formula & system & method & remark & spin-up specific resistance [fΩ m²] & spin-down channel area-specific resistance [fΩ m²] \\
\hline
Ni at the Σ9 (221)[1-10] symmetric tilt grain boundary in fcc Rh & substituting for Rh, 4.62 solute atoms per nm² & PBEsol + Landauer transport & the same calculation in r2SCAN missed its lab check on pure metals' clean boundaries; what a magnetic solute adds depends strongly on the functional; the functionals differ on the solute's moment; may not be converged; its magnetic state is unsure & 0.928 & 0.928 \\
manganese at a Σ5 (001) twist grain boundary in face-centered cubic copper & solute in place of Cu, solute density per area 1.56 nm⁻² & LDA + Landauer transport & the same calculation in r2SCAN missed its lab check on pure metals' clean boundaries; what a magnetic solute adds depends strongly on the functional; may not be converged & 0.326 & 0.593 \\